Simulation summary

LDA predicts that a (110)-oriented surface of cubic TiMnIrZn (No. 216) (4.2 Å film) (remark: doubtful) has a work function Φ of 4.4 eV.

PBEsol gives a (010)-oriented surface of monoclinic In3Se2S2 (No. 12) (3.9 Å film) a work function Φ of 5.4 eV.

r2SCAN gives the (100) surface of V4Fe4Ir5 (I4/m) (4.7 Å film) (remark: doubtful) a work function Φ of 4.4 eV.

PBEsol gives a (010)-oriented surface of monoclinic Sc6Se5S (No. 12) (17.1 Å film) a work function Φ of 3.2 eV.

r2SCAN gives a (001)-oriented surface of tetragonal ThPt2 (No. 139) (21.5 Å film) a work function Φ of 3.6 eV.

HISS+SOC gives a (110)-oriented film of KNa2Sb (about 8 Å thick, with Ag for the outermost Na) a work function Φ of 3.6 eV.

vdW-DF-cx predicts that a (001)-oriented surface of tetragonal Sr2IrN2 (No. 139) (18.6 Å film) has a work function Φ of 1.9 eV.

HSE06 gives a (001)-oriented surface of rocksalt yttrium monosulfide (No. 225) (16.4 Å film) a work function Φ of 2.2 eV.

r2SCAN+SOC predicts that a nanosheet of monoclinic zirconium tritelluride (No. 11) (1 layer) (remark: doubtful) has a work function Φ of 4.9 eV.

HSE12 gives the (010) surface of Y2Ni2Sn (Immm) (5.6 Å film) a work function Φ of 3.5 eV.

HSE06 predicts that a (100)-oriented surface of tetragonal TiZnBi (No. 139) (12.5 Å film) has a work function Φ of 3.9 eV.

HSE06 gives a (001)-oriented surface of orthorhombic FeNi2 (No. 63) (3.5 Å film) (remark: doubtful: the cells may be in different spin or electronic states, so their differences needn't come from the stated change) a work function Φ of 4.4 eV.

r2SCAN predicts that a (110)-oriented surface of tetragonal MgYPd2 (No. 123) (9.5 Å film) has a work function Φ of 3.6 eV.

r2SCAN+rVV10 predicts that the (110) surface of Hf3Cu (P4/mmm) (11.0 Å film) has a work function Φ of 4.1 eV.

HSE06 gives a (100)-oriented surface of tetragonal SrMgAg5 (No. 119) (3.6 Å film) a work function Φ of 4.1 eV.

rev-vdW-DF2 predicts that a (001)-oriented surface of orthorhombic Ta6WMo5 (No. 71) (20.3 Å film) has a work function Φ of 5.0 eV.

v2-sregTM predicts that the (10-10) surface of Hf3Ir2CuAl3 (P-62m) (18.6 Å film) has a work function Φ of 4.2 eV.

MS0 predicts that the (101) surface of MgHf2Ir3 (P4/mmm) (6.0 Å film) has a work function Φ of 3.8 eV.

EV93 gives a (11-20)-oriented surface of hexagonal SrCu2Sn (No. 194) (8.8 Å film) a work function Φ of 3.2 eV.

r2SCAN+SOC predicts that a (100)-oriented surface of tetragonal LaZn3Si (No. 107) (6.2 Å film) has a work function Φ of 3.6 eV.

r2SCAN gives the (100) surface of SrMg2PtSi (I4mm) (4.4 Å film) a work function Φ of 2.4 eV.

SG4 predicts that a (100)-oriented surface of tetragonal ZrMo4 (No. 87) (14.3 Å film) has a work function Φ of 4.2 eV.

rev-vdW-DF2 predicts that a nanosheet of monoclinic HfCrS2Te2 (No. 10) (2 layers) has a work function Φ of 5.4 eV.

PBEsol gives a (100)-oriented surface of tetragonal CaMgZn2Al (No. 119) (10.5 Å film) a work function Φ of 3.7 eV.

optB88-vdW gives the (101) surface of Mg2Sc2Ir4B (I4/mmm) (9.4 Å film) a work function Φ of 4.3 eV.

r2SCAN gives the (100) surface of NpAs2 (P4/nmm) (5.9 Å film) a work function Φ of 4.1 eV.

BEEF-vdW gives a (10-10)-oriented surface of rhombohedral TaW6 (No. 148) (10.3 Å film) a work function Φ of 4.7 eV.

PBEsol gives a neutral Te-on-Ti antisite (TeTi) in a sheet of GeTiTe3 (30-atom cell) a work function Φ of 4.4 eV.

HSE03+SOC gives a (001)-oriented surface of monoclinic Au3Cu2 (No. 12) (8.9 Å film) (remark: doubtful: the k-mesh, or the interpolation on it, may be too coarse) a work function Φ of 4.8 eV.

PBEsol gives a (10-10) film of La6GaSn2 (about 7 Å thick (on the ordered crystal's own axes)) a work function Φ of 2.9 eV.

HSE06 predicts that a (010)-oriented surface of orthorhombic NbPtGe (No. 62) (5.9 Å film) has a work function Φ of 4.5 eV.

rev-vdW-DF2 gives a nanosheet of monoclinic ZrNbSe4 (No. 10) (1 layer) (remark: doubtful) a work function Φ of 5.3 eV.